DFT results

Ga interstitial migration in hexagonal vanadium nitride VN (space group P-6m2) was studied in optB86b-vdW on r2SCAN geometries (remark: not checked against measurements), where its migration energy for three-dimensional diffusion equals 1.75 eV and its dissolution energy of Ga at the rate-limiting saddle point (reference: bulk gallium) equals 12.37 eV.